{"compound": "CH3I adsorbed on N-terminated ε-TaN(10-11)", "method": "r²SCAN+rVV10//rev-vdW-DF2", "remark": "the same calculation in rev-vdW-DF2 missed its lab check on binding energies", "adsorption Gibbs free energy ΔG_ads(T, p) at T = 200 °C and p = 10 Pa, harmonic approximation [eV]": -0.51, "adsorption Gibbs free energy ΔG_ads(T, p) at T = 300 °C and p = 10 Pa, harmonic approximation [eV]": -0.28, "adsorption Gibbs free energy ΔG_ads(T, p) at T = 400 °C and p = 10 Pa, harmonic approximation [eV]": -0.06}
{"compound": "O2 adsorbed on Al/Co-terminated CoAl(110)", "method": "r²SCAN+rVV10//rev-vdW-DF2", "remark": "the same calculation in rev-vdW-DF2 missed its lab check on binding energies; some starts fell apart, so it may be short-lived; the slab's lower magnetic state isn't used", "adsorption Gibbs free energy ΔG_ads(T, p) at T = 200 °C and p = 10 Pa, harmonic approximation [eV]": -0.96, "adsorption Gibbs free energy ΔG_ads(T, p) at T = 300 °C and p = 10 Pa, harmonic approximation [eV]": -0.71, "adsorption Gibbs free energy ΔG_ads(T, p) at T = 400 °C and p = 10 Pa, harmonic approximation [eV]": -0.47}
{"compound": "AlCpCl2 adsorbed on Al/Rh-terminated RhAl(110)", "method": "optB88-vdW//rev-vdW-DF2", "remark": "the same calculation in rev-vdW-DF2 missed its lab check on binding energies", "adsorption Gibbs free energy ΔG_ads(T, p) at T = 200 °C and p = 10 Pa, harmonic approximation [eV]": -1.09, "adsorption Gibbs free energy ΔG_ads(T, p) at T = 300 °C and p = 10 Pa, harmonic approximation [eV]": -0.79, "adsorption Gibbs free energy ΔG_ads(T, p) at T = 400 °C and p = 10 Pa, harmonic approximation [eV]": -0.49}
{"compound": "SiH₃N(CH₃)₂(ads) on TiSi(210) (Si-term., b < c < a)", "method": "optB88-vdW//rev-vdW-DF2", "remark": "the same calculation in rev-vdW-DF2 missed its lab check on binding energies", "adsorption Gibbs free energy ΔG_ads(T, p) at T = 200 °C and p = 10 Pa, harmonic approximation [eV]": -0.14, "adsorption Gibbs free energy ΔG_ads(T, p) at T = 300 °C and p = 10 Pa, harmonic approximation [eV]": 0.15, "adsorption Gibbs free energy ΔG_ads(T, p) at T = 400 °C and p = 10 Pa, harmonic approximation [eV]": 0.45}
{"compound": "HBr adsorbed on the Si-terminated (112) surface of tetragonal WSi₂", "method": "r²SCAN+rVV10//rev-vdW-DF2", "remark": "the same calculation in rev-vdW-DF2 missed its lab check on binding energies", "adsorption Gibbs free energy ΔG_ads(T, p) at T = 200 °C and p = 10 Pa, harmonic approximation [eV]": 0.70, "adsorption Gibbs free energy ΔG_ads(T, p) at T = 300 °C and p = 10 Pa, harmonic approximation [eV]": 0.90, "adsorption Gibbs free energy ΔG_ads(T, p) at T = 400 °C and p = 10 Pa, harmonic approximation [eV]": 1.10}
{"compound": "PtO₂ on Pt(111)", "method": "RPBE//rev-vdW-DF2", "remark": "the same calculation in rev-vdW-DF2 missed its lab check on binding energies", "adsorption Gibbs free energy ΔG_ads(T, p) at T = 200 °C and p = 10 Pa, harmonic approximation [eV]": -0.44, "adsorption Gibbs free energy ΔG_ads(T, p) at T = 300 °C and p = 10 Pa, harmonic approximation [eV]": -0.18, "adsorption Gibbs free energy ΔG_ads(T, p) at T = 400 °C and p = 10 Pa, harmonic approximation [eV]": 0.09}
{"compound": "CH₃NH₂ on Si-terminated NbSi₂(101̄2)", "method": "optB88-vdW//rev-vdW-DF2", "remark": "the same calculation in rev-vdW-DF2 missed its lab check on binding energies; the surface itself rearranges", "adsorption Gibbs free energy ΔG_ads(T, p) at T = 200 °C and p = 10 Pa, harmonic approximation [eV]": 0.22, "adsorption Gibbs free energy ΔG_ads(T, p) at T = 300 °C and p = 10 Pa, harmonic approximation [eV]": 0.47, "adsorption Gibbs free energy ΔG_ads(T, p) at T = 400 °C and p = 10 Pa, harmonic approximation [eV]": 0.72}
{"compound": "AlCl₃ on Al-terminated Al₃Ta(110)", "method": "rev-vdW-DF2", "remark": "this method missed its lab check on binding energies", "adsorption Gibbs free energy ΔG_ads(T, p) at T = 200 °C and p = 10 Pa, harmonic approximation [eV]": -1.05, "adsorption Gibbs free energy ΔG_ads(T, p) at T = 300 °C and p = 10 Pa, harmonic approximation [eV]": -0.80, "adsorption Gibbs free energy ΔG_ads(T, p) at T = 400 °C and p = 10 Pa, harmonic approximation [eV]": -0.55}